Calculated properties

## [Zn(C₂O₄)₂(H₂O)]²⁻ anion in water, trigonal bipyramidal, singlet, ligand bound by 4 carboxyl O; ligand, in any protonation state: oxalate
ωB97M-V/SMD//B3LYP-D4 with no outer waters results
min. WBI, Zn–O(ligand carboxyl): 0.13
highest WBI among the bonds from Zn to the ligand's carboxyl O atoms: 0.14
Wiberg index of the zinc–water bond: 0.11